DFT results

When a neutral Ar interstitial in BaIrAlO6 (P312) (54-atom cell) is calculated with vdW-DF3-opt1, the calculated energy of the lowest unoccupied state relative to the highest occupied state is 0.000 eV.
We ran rev-vdW-DF2 on a neutral Ga vacancy (site 1 of 2) in In3Ga2As2Sb3 (Imm2) (30-atom cell) and found that its calculated energy of the lowest unoccupied state relative to the highest occupied state is 0.000 eV.
When the neutral fluorine self-interstitial (Fᵢ) in LiCaGaF₆ (No. 149) (27-atom supercell) is calculated with HISS, the calculated energy of the lowest unoccupied state relative to the highest occupied state is 5.170 eV, the cell spin magnetic moment is 1 μB and the highest spin moment of any atom is 0.748 μB.
When neutral antisite gold on the calcium sublattice (Au_Ca) in CaLaAuSn (No. 216) (32-atom supercell) is calculated with MS1, the calculated energy of the lowest unoccupied state relative to the highest occupied state is 0.000 eV.
When substitutional indium on the bismuth site (In_Bi) (site 2 of 3) in Bi₃Te₂Se (No. 164) (substitution level 1/18) is calculated with HISS, the calculated energy of the lowest unoccupied state relative to the highest occupied state is 0.037 eV.
We ran r2SCAN+rVV10 on Pb₈Sn₄S₉BrSe₂ (No. 8) (two widely spaced dopants) and found that its calculated energy of the lowest unoccupied state relative to the highest occupied state is 0.000 eV.
We ran DFT-HSE06 on substitutional chlorine on the selenium site (Cl_Se) in NaAg₃TiSe₄ (No. 215) (substitution level 1/16) and found that its calculated energy of the lowest unoccupied state relative to the highest occupied state is 1.222 eV, its cell spin magnetic moment is 1 μB and its highest spin moment of any atom is 0.906 μB.
We ran DFT-HSE06 on the neutral tantalum self-interstitial (Taᵢ) in Ag₃TaSe₂Te₂ (No. 35) (32-atom supercell) and found that its calculated energy of the lowest unoccupied state relative to the highest occupied state is 0.465 eV, its cell spin magnetic moment is 3 μB and its highest spin moment of any atom is 1.105 μB.
We ran DFT-PBEsol on a neutral In-on-Ga antisite (site 3 of 4) in InGa4NAs4 (Cm) (30-atom cell) and found that its calculated energy of the lowest unoccupied state relative to the highest occupied state is 0.000 eV.
When substitutional iridium on the tin site (Ir_Sn) in Ruddlesden-Popper dibarium stannate (substitution level 1/5) is calculated with DFT-HSE06, the calculated energy of the lowest unoccupied state relative to the highest occupied state is 1.682 eV, the cell spin magnetic moment is 1 μB and the highest spin moment of any atom is 0.684 μB.
We ran vdW-DF3-opt2 on neutral antisite zinc on the cadmium sublattice (Zn_Cd) (site 1 of 2) in Cd₃ZnO₄ (No. 65) (32-atom supercell) and found that its calculated energy of the lowest unoccupied state relative to the highest occupied state is 0.000 eV.
We ran DFT-HSE06 on Sn substituting for Bi in BaCuBi (P63/mmc) (1 in 8) and found that its calculated energy of the lowest unoccupied state relative to the highest occupied state is 0.000 eV.
We ran HSE06+D3(BJ) on Ti₂Cl₃Br₃ (No. 189) and found that its calculated energy of the lowest unoccupied state relative to the highest occupied state is 1.636 eV.
We ran DFT-HSE06 on Sc₇NiCl₁₂ (No. 148) and found that its calculated energy of the lowest unoccupied state relative to the highest occupied state is 0.958 eV and its highest spin moment of any atom is 0.626 μB.
We ran DFT (LDA) on neutral antisite arsenic on the aluminum sublattice (As_Al) (site 2 of 2) in InAl₂BAs₄ (No. 160) (32-atom supercell) and found that its calculated energy of the lowest unoccupied state relative to the highest occupied state is 0.000 eV.
When substitutional phosphorus on the sulfur site (P_S) in HfTiS₂Se₂ (No. 12) (substitution level 1/12) is calculated with HSE06+D3(BJ), the calculated energy of the lowest unoccupied state relative to the highest occupied state is 0.000 eV.